First-principles data

When InGaAl₂P₄(112̄0) (P3m1) (d_slab = 5.9 Å) is calculated with SCAN, the valence band maximum below the vacuum level is 5.89 eV.
When CsSrBr₃(001) (Pnma) (d_slab = 4.0 Å) is calculated with DFT-PBEsol, the electron affinity χ is 2.22 eV.